First-principles data

When InBSb$_2$ (P-4m2, No. 115) ((100) plane strained biaxially by +3%) is calculated with DFT (PBEsol), the N(E) within ~0.2 eV of E$_F$ is 0.266 states/eV per atom, the ⟨v$_F$⟩ is 5.665 10⁵ m/s, the E$_{strain}$ is 12.30 meV atom⁻¹ and the mean in-plane normal stress in the tension-positive convention is 2.012 GPa.